First-principles data

With r2SCAN, we obtain for Y2Hf3TiRh6 in I4mm, #107 an average DOS within approximately ±0.4 eV of the Fermi level of 0.686 states/eV per atom and an enthalpy of mixing ΔH_mix from the P4/mmm end members YHf2Rh3 and YTi2Rh3 of 8.403 meV atom⁻¹.